- indium zinc oxide (amorphous, 1 In per 1 Zn), Zn atom (bonded to 4 O; 2.61 Å from the defect) at an O vacancy holding two H (charge +2; as one H on metal and a hydroxyl; the missing O was bonded to 4 In; nearest metals In at 1.9 Å, In at 2.2 Å, In at 2.3 Å, In at 2.3 Å and Zn at 3.5 Å): LAK on r²SCAN geometries (remark: such values missed their lab check; a learned potential made the glass) C_Q(⁶⁷Zn) -19.2 MHz
- otherwise hydrogen-terminated Si(110) surface, band of the antisymmetric deformation of CH3 bonded to Si (2 modes per cell) at the reacting site before the step SiH2CH3* → SiH* + CH4(g) (at two bonded surface atoms (Si-SiH2CH3 and Si-H)), A_cell = 1.3 nm²: PBEsol (remark: not checked against measurements) per-cell infrared absorption intensity for light polarized normal to the surface 1.3 km/mol
- W (Im-3m), randomly placed interstitial O atoms, 6.0 per 100 lattice sites: r²SCAN on PBEsol geometries Fermi-level DOS per atom 0.42 states/(eV atom)
- aqueous cleavage of the Si-O bond of SiF2-O in the ring SiF2O(SiH2O)2 (a cluster model of strained SiO2) by F⁻, 3 added explicit waters, c(etchant) = 1 mol/L, along the associative path: PBE0-D3(BJ)/SMD//B3LYP-D4 (remark: this method missed its lab check; in ωB97M-V/SMD it lies below a neighboring minimum, so is no barrier from that side) G_rel of the 1st TS (forming Si–F bond, 25 °C, zero at separated reactants) 19.1 kJ/mol
- gas-phase reaction SiCl(CH3)3 + SiH3OH → Si(CH3)3(OSiH3) + HCl, second reactant: a molecular model of a lone silanol, in its smallest model; surface modeled: silica: ωB97M-V//ωB97X-D3(BJ) Eckart κ(T) for the highest transition state at T = 100 °C 1, Eckart κ(T) for the highest transition state at T = 200 °C 1, Eckart κ(T) for the highest transition state at T = 300 °C 1, Eckart κ(T) for the highest transition state at T = 400 °C 1
- dissociation of adsorbed CH2CCH into adsorbed CH2 and CHC on the Si-terminated NiSi2(111) surface: rev-vdW-DF2 transition-state C–C bond length for the bond being broken 2.83 Å, magnitude of the imaginary vibrational wavenumber at the saddle point, slab kept rigid 228 cm⁻¹, net charge on the adsorbate at the saddle point (Bader partitioning) -2.32 e, ΔE_ZPE‡ for the forward reaction -0.14 eV
- Br adatom overlayer on N/Ti-terminated TiN(100), lateral cell area: 1.07 nm²: RPBE//rev-vdW-DF2 (remark: not checked against measurements) mean formation energy per adsorbate at 0.9 per nm², against Br2(g) -1.99 eV, mean formation energy per adsorbate at 1.9 per nm², against Br2(g) -1.87 eV, mean formation energy per adsorbate at 2.8 per nm², against Br2(g) -1.79 eV, mean formation energy per adsorbate at 3.7 per nm², against Br2(g) -1.70 eV, mean formation energy per adsorbate at 5.6 per nm², against Br2(g) -1.53 eV, mean formation energy per adsorbate at 6.5 per nm², against Br2(g) -1.40 eV
- a single Ru adatom on two layers of pseudomorphic Ir on Rh(111): PBEsol (remark: functionals disagree on its spin; the added element's arrangement is assumed) shortest distance to an Ir atom at the most stable adsorption site 2.42 Å, adatom height at the lowest-energy site, relative to the outermost atom of the clean surface 1.85 Å, net atomic charge from Bader analysis at the most stable site 0.25 e, magnitude of the adatom's Hirshfeld magnetic moment (spin only) at the lowest-energy site 1.26 Bohr magnetons, hcp-hollow energy minus fcc-hollow energy -0.108 eV
- Sc/Nb co-substituted Hf0.5Zr0.5O2 (monoclinic, P21/c) with cation fractions of 12.5% and 12.5%, respectively, zero external stress, random alloy modelled by one Hf12Zr12Sc4Nb4O64 SQS: PBEsol (remark: not checked against measurements) average high-frequency dielectric constant ε_∞ 5.35
- gaseous BH2Me, name: methylborane: ωB97X-D3(BJ) Hirshfeld charge on B 0.17 e, Hirshfeld charge q per single-atom H ligand on the central B -0.06 e, methyl ligand charge (Hirshfeld) -0.05 e
- gallium zinc oxide (amorphous, 2 Ga per 1 Zn), O atom (bonded to 3 Ga; 3.16 Å from the defect) at an O vacancy holding two H (charge +2; as one H on metal and a hydroxyl; the missing O was bonded to 3 Ga; nearest metals Ga at 1.6 Å, Ga at 2.0 Å, Ga at 2.7 Å, Ga at 3.4 Å and Ga at 3.4 Å): r2SCAN (remark: such values missed their lab check; a learned potential made the glass; includes a lasting rearrangement of the glass) ¹⁷O quadrupole coupling constant (C_Q) 5.41 MHz, quadrupole asymmetry parameter η 0.41
- HfCl4 on a GaAs(110) slab terminated by one OH per top Ga atom and one H per top As atom, 0.74 intact molecules per nm²: r²SCAN+rVV10 (remark: the surface is metastable, as it has a lower form; at best metastable, as a reacted form is lower in r2SCAN+rVV10) slab deformation energy 0.66 eV, E(adsorbate in adsorbed geometry) − E(relaxed free adsorbate) 1.65 eV, adsorbate-surface interaction energy E_int at the adsorbed geometry -4.04 eV, non-local van der Waals contribution to the adsorption energy -0.43 eV, ΔZPE_ads 0.02 eV, maximum adsorbate vibrational wavenumber (harmonic approximation) 360 cm⁻¹
- F occupying the oxygen site in amorphous 5:1:3 In-Ga-Zn oxide, O site, original bond lengths Zn–O 1.99 Å, In–O 2.08 Å, Zn–O 2.12 Å, In–O 2.19 Å: DD-PBE0 (remark: a learned potential made the glass; not checked against measurements; one site in one model; may include the glass's own relaxation) E_c − ε(-1/+1) -0.50 eV
- β-Si3N4, P atom occupying a Si lattice site (P_Si), charge 0, spin 1/2, about C1 symmetry, nucleus: Si with 4 N at 1.72 to 1.74 Å, 3.13 Å from the atom with the most spin: r²SCAN on HSE06 geometries (remark: this charge is never the stable one; the isotropic part lacks core polarization) ²⁹Si isotropic hyperfine coupling constant -100 MHz, ²⁹Si anisotropic hyperfine parameter b (with A∥ = a + 2b) -5.39 MHz
- Ga–O hydrolysis (cluster: Ga(OH)F(H2O)-OGa(OH)2(H2O), model for: Ga2O3, reagent and solvent: water), extra explicit H2O: 3, medium: pure water, reaction: hydrolysis: PBE0-D3(BJ)/SMD//B3LYP-D4 (remark: this method missed its lab check; the metal has fewer neighbors than in many solids, so may react far more easily than its film; the metal may hold too few waters; ωB97M-V's barriers on metals are below measured ones; forms with a further bridge, which can be much lower, were left out) activation free energy at 25 °C (largest rise from the reactants or any earlier minimum) 31.2 kJ/mol, log10(k_Eyring/s⁻¹) per bond at 25 °C in pure water 7.3
- amorphous InGaZnO4 of low density (5.24 g/cm³), In atom (neighbours O at 2.03, 2.17, 2.25 and 2.33 Å; nearest metal In at 2.99 Å; 2.25 Å from the defect) with the most spin in its sphere at an O vacancy holding one H (charge 0; as H on metal; the missing O was bonded to 2 In and 2 Zn; nearest metals In at 1.8 Å, In at 2.2 Å, Zn at 2.3 Å, Zn at 2.5 Å and Ga at 4.0 Å): r2SCAN (remark: a learned potential made the glass; this form is never the stable one in HSE06) atomic s spin population ρ_s in the PAW sphere 0.128 electrons, p component of the local spin magnetization in the PAW sphere 0.062 electrons, d-orbital spin population in the atom's PAW sphere 0.005 electrons
- wurtzite AlN with Mg on 12.5% of the cation sites and compensating vacancies on 4.17% of the N sites, zero external stress, random alloy modelled by one Al42Mg6N46 SQS: LDA static dielectric tensor component ε_11 = ε_22 at constant strain (3 ∥ c) 8.51, static dielectric constant along c at fixed strain 10.28
- Si(SiH3)(SnH3)(OH)-H + H2O (aqueous Si-H cleavage, SiGeSn cluster model), pure water, 3 explicit water molecules added, direct reaction, no adduct formed: LC-ωPBE-D3(BJ)/SMD//B3LYP-D4 (remark: this method missed its lab check) activation free energy at 25 °C (largest rise from the reactants or any earlier minimum) 113.2 kJ/mol, log10(k_Eyring/s⁻¹) per bond at 25 °C in pure water -7.0
- amorphous form of Ga2O3, O atom (bonded to 3 Ga; 2.91 Å from the defect) at interstitial H (charge -1; as H on metal; nearest metals Ga at 1.6 Å, Ga at 2.5 Å, Ga at 2.6 Å, Ga at 2.8 Å and Ga at 3.7 Å): r2SCAN (remark: not checked against measurements; a learned potential made the glass; usually not the lowest form at this charge; includes a lasting rearrangement of the glass; without the cell's charged background, about 0.2 eV higher per unit of positive charge; with the core hole its sign may differ) initial-state O 1s core-level binding energy shift relative to the O average in the defect-free film 0.25 eV, initial-state O 1s core-level binding energy shift relative to the same atom in the defect-free structure 0.05 eV
- regular O site near the interface between amorphous InGa3Zn2O8 and amorphous HfO2 on top of it, 2.0 Å into the amorphous HfO2 from interface 2, total charge +1, reaction: O-H → H on another O, sought towards the channel's middle: HISS (remark: one path at one site in one model; not checked against measurements) E_TS − E_IS 1.06 eV, reverse barrier 0.60 eV, reaction energy ΔE_r (E_FS − E_IS) 0.46 eV
- indium zinc oxide (amorphous, 1 In per 3 Zn), O atom (bonded to 3 In and 1 Zn; 3.42 Å from the defect) at an O vacancy holding one H (charge +1; as H on metal; the missing O was bonded to 2 In and 2 Zn; nearest metals Zn at 1.8 Å, In at 2.2 Å, In at 2.4 Å, Zn at 2.6 Å and Zn at 3.0 Å): r2SCAN (remark: such values missed their lab check; a learned potential made the glass) ¹⁷O quadrupole coupling constant (C_Q) 1.84 MHz, quadrupole asymmetry parameter η 0.54
- reaction Mo(N(CH3)2)4* → Mo(N(CH3)2)3* + N(CH3)2* on Si-terminated hexagonal MoSi2(10-11): RPBE//rev-vdW-DF2 (remark: the saddle has no imaginary mode on a rigid slab; further bonds break past the saddle) transition-state level on the energy profile, with the gas-phase reactant as zero 0.38 eV
- AlRu (Pm-3m, cubic), substitutional Si on the Al site at the [001](110) unstable stacking fault: PBEsol on r²SCAN geometries (remark: not checked against measurements; the straight path's top, though a path that relaxes sideways is lower) ΔE_seg (site adjacent to the fault plane, nearest position, negative = segregation favored) -0.217 eV
- baddeleyite (ZrO2), Ru atom occupying a Zr lattice site (Ru_Zr), total magnetic moment 0 μB for q = -2 and 1 μB for q = -3: HISS (remark: a lower electronic state was found; one charge is never the lowest (negative U); one vibration describes it poorly; the host also self-traps holes; from an extrapolated curve; such barriers missed their lab check, and real ones can be far lower) Marcus barrier for hole capture in charge state -3 1.22 eV